LiC2HO2 (010) (P-1, triclinic) (d_slab = 14.1 Å) was studied in DFT-r2SCAN, where its VBM depth below vacuum equals 6.60 eV.

Within r2SCAN+SOC, La2Cu2GeSn (11-20) (P-6m2, hexagonal) (d_slab = 6.6 Å) (remark: doubtful: it includes the strain energy of another functional's geometry) is found to have a surface formation energy of 1.29 J m-2.

Within r2SCAN+rVV10, the (100) surface of LaPdCuSn2 (P4/nmm) (6.7 Å film) is found to have an E_vac − EF of 4.08 eV.

MoWS2Se2 (P2/m, monoclinic) was studied in TASK (remark: doubtful), where its CBM effective mass equals 0.65 m_0.

The (100) surface of Ba2CdSb2 (Cmc21) (4.9 Å film) was studied in DFT-PBEsol, where its surface formation energy equals 0.58 J m-2.

Within DFT-HSE06, PtAg (P4/nmm, tetragonal) is found to have a density of states within about 0.2 eV of the Fermi energy of 0.422 states/eV per atom and an average band velocity magnitude at EF of 7.992 10⁵ m/s.

DyCo2Si2 (I4/mmm, tetragonal) was studied in MVS, where its density of states within about 0.4 eV of the Fermi energy equals 0.754 states/eV per atom, its spin polarisation of the electronic states near the Fermi level equals -14.53 % and its highest spin magnetic moment among all atomic sites equals 5.053 Bohr magnetons.

Within DFT-r2SCAN, Pt2Cu5 (001) (C2/c, monoclinic) (d_slab = 10.2 Å) is found to have an E_vac − EF of 4.64 eV.

Within DFT-HSE06, TiAu9 (C2/m, monoclinic) is found to have a density of states within about 0.2 eV of the Fermi energy of 0.337 states/eV per atom.

SrPtGa3 (C2/c, monoclinic) was studied in DFT-r2SCAN, where its unit cell dimension a equals 6.341 Å, its length of lattice vector b equals 10.46 Å and its c-axis length equals 6.060 Å.

Ti2RuNi2Al5 (P4/mmm, tetragonal) was studied in MACE-MPA-0 (machine-learned potential), where its bulk modulus B equals 146 GPa.

Selenium substituting for carbon (Se_C) (next to 3 Hf and 3 W) in Hf2WTiC4 (R3m, rhombohedral) (sublattice concentration 1/16) was studied in DFT-PBEsol, where its density of states within about 0.4 eV of the Fermi energy equals 0.228 states/eV per atom.

Within DFT-HSE06, MgInVCl6 (11-20) (P312, trigonal) (d_slab = 9.5 Å) is found to have a VBM depth below vacuum of 7.29 eV.

Neutral tantalum on the molybdenum site (Ta_Mo) (next to 3 C and 3 N) in Ta2Mo2CN3 (P3m1, trigonal) (32-atom supercell, elemental reference states) was studied in DFT-r2SCAN (remark: doubtful: the cells may differ in a second way, such as a distortion that only some of them made, so their differences needn't come from the stated change), where its ΔEf equals -0.94 eV.

Pt3B2 (10-10) (R-3c, rhombohedral) (d_slab = 5.1 Å) was studied in DFT-PBEsol, where its surface formation energy equals 1.59 J m-2.

TaNb6Co6 (10-11) (R-3m, rhombohedral) (d_slab = 8.4 Å) was studied in DFT-HSE06, where its calculated band gap equals 0.00 eV.

Within DFT-HSE06, a neutral gallium vacancy (V_Ga) (8-fold site) in Mg4LaGa3 (P4/mmm, tetragonal) (32-atom supercell) is found to have a density of states within about 0.4 eV of the Fermi energy of 0.302 states/eV per atom.

Within DFT-PBEsol, neutral cobalt on the lanthanum site (Co_La) in LaCoNi (P-6m2, hexagonal) (24-atom supercell) is found to have a density of states within about 0.4 eV of the Fermi energy of 1.303 states/eV per atom, a spin polarisation of the electronic states near the Fermi level of -27.65 %, a net spin magnetisation per cell of 4.898 Bohr magnetons and a highest spin magnetic moment among all atomic sites of 2.005 Bohr magnetons.

Within DFT-r2SCAN, Hf2CrN3 (001) (I4/mmm, tetragonal) (d_slab = 19.7 Å) is found to have a surface formation energy of 1.11 J m-2.

Tellurium substituting for molybdenum (Te_Mo) in vanadyl molybdate (P4/n, tetragonal) (sublattice concentration 1/4) was studied in DFT-HSE06, where its net spin magnetisation per cell equals 2 Bohr magnetons and its highest spin magnetic moment among all atomic sites equals 0.464 Bohr magnetons.

Within PET-MAD-S 1.6+D3(BJ) (machine-learned potential), Hf substituting for Zr in K2SnZrSe4 (P2/m) (1 in 4) is found to have a ΔE_sub of 0.21 eV.

Phosphorus substituting for indium (P_In) in chalcopyrite silver indium ditelluride (sublattice concentration 1/8) was studied in DFT-r2SCAN, where its calculated largest Eg near the Fermi energy equals 0.508 eV and its calculated ε(lowest unoccupied) − ε(highest occupied) equals 0.508 eV. Measurements on undoped AgInTe2 (chalcopyrite, I-42d) find a band gap of 0.96 eV.

Within DFT-PBEsol, silver substituting for silicon (Ag_Si) (site 1 of 2) in keatite (silicon(IV) oxide) (sublattice concentration 1/12) is found to have a net spin magnetisation per cell of 1 Bohr magnetons and a highest spin magnetic moment among all atomic sites of 0.157 Bohr magnetons.

TiIr2Al8 (Immm, orthorhombic) was studied in PET-MAD-S 1.6 (machine-learned potential), where its E_f equals -0.65 eV per atom.

Within rev-vdW-DF2, an atomically thin sheet of ordered Sn0.5Ge0.5Se2 (P21/m, monoclinic) (1 monolayer) is found to have an electron affinity (EA) of 5.77 eV.

The (100) surface of RbGdTe4 (P4/nbm) (10.1 Å film) was studied in DFT-PBEsol, where its highest spin magnetic moment among all atomic sites equals 6.988 Bohr magnetons.

Ca4Mg (001) (P-421c, tetragonal) (d_slab = 15.4 Å) was studied in HISS (remark: doubtful: it includes the strain energy of another functional's geometry), where its surface formation energy equals 0.57 J m-2.

Within DFT-PBEsol, Rh3Ga2Al2 (0001) (R-3m, rhombohedral) (d_slab = 20.2 Å) is found to have a surface formation energy of 1.31 J m-2.

Within DFT-r2SCAN, Sc substituting for Sn in CaSnO3 (R-3) (1 in 8) is found to have a net spin magnetisation per cell of 1 Bohr magnetons and a highest spin magnetic moment among all atomic sites of 0.160 Bohr magnetons.

HfZrBi (I4mm) was studied in optB86b-vdW, where its density of states within about 0.2 eV of the Fermi energy equals 0.910 states/eV per atom and its average band velocity magnitude at EF equals 2.889 10⁵ m/s.

Within DFT-HSE06, zinc substituting for silicon (Zn_Si) in 2H-carborundum (sublattice concentration 1/18) (remark: doubtful: it includes the strain energy of another functional's geometry) is found to have a ΔE_sub of 5.38 eV.

Fr2Te3 (Cmc21) was studied in DFT-r2SCAN, where its cell volume per atom equals 49.2 Å3/atom.